Computed values

N_O defect near the interface between amorphous Al2O3 and the amorphous InGaZnO4 beneath it, 2.6 Å into the amorphous Al2O3 from interface 2, at a site bonded to 2 Al by HISS (remark: one site in one model; its depth differs with its charge; the same calculation in HSE06 missed its lab check) -> thermodynamic transition level ε(+1/0) relative to the valence band maximum of amorphous InGaZnO4 2.35 eV
the reaction SiH2Cl2* → SiHCl2* + H* on Si-terminated IrSi(011) (axes b < a < c) precovered with 19.1 Ir per nm², 1.57 nm² cell by harmonic transition-state theory on RPBE//rev-vdW-DF2 (remark: an adsorbed state may be short-lived; the saddle is mainly another motion than the bond's breaking) -> common logarithm of the rate constant of the back reaction in s⁻¹ per site, at 300 °C and unit coverages -5.6